Computed values

TaPt (space group Pmma), neutral Pt-on-Ta antisite (site 1 of 2), 24-atom cell by DFT-PBEsol -> density of states within about 0.4 eV of the Fermi level 0.621 states/eV per atom
Ca2LaN2 (space group R-3m, #166), neutral La-site vacancy, 35 atoms per supercell by r²SCAN+D4+SOC (remark: doubtful: the average over energy may be far from the value at the Fermi level itself, and can even change the other way) -> density of states within about 0.4 eV of the Fermi level 0.211 states/eV per atom
AuCu3Sn2Bi2 (space group P3m1) by DFT-PBEsol -> density of states within about 0.4 eV of the Fermi level 0.404 states/eV per atom
La2Pd2Bi (space group P4/mbm, #127) by DFT-PBEsol -> density of states within about 0.4 eV of the Fermi level 0.603 states/eV per atom